First-principles data

Formula, Symmetry, Case, Method, Remark, Atomic volume [Å3/atom]
SrCuO2, Cmcm, -2.4% uniaxial strain along [001], PBEsol, -, 14
Be₂Ge₂PSbAs₂, "Pm, no. 6", P1 order with 50% unlike pairs, PBEsol, doubtful: it relaxed to a cell whose proportions differ from the given one's by over 8%, 20
Zr₃NbTi₂Ge₄, "Amm2, no. 38", -0.8% biaxial strain in the (100) plane, r2SCAN, -, 18
Pb₂NaCuS₂F₂, "P4̄m2, no. 115", -, PBEsol, -, 18